[r²SCAN+rVV10] La2Ir2Sn [#127], face: (0 0 1), rich: La: surface energy of the most stable (001) termination in the La-rich limit = 0.62 J/m2, (001) work function (most stable termination, La-rich limit) = 2.90 eV
[r²SCAN+rVV10] La5SnSe4 [#87], face: (0 0 1), rich: La: surface energy of the most stable (001) termination in the La-rich limit = 0.71 J/m2, (001) work function (most stable termination, La-rich limit) = 2.72 eV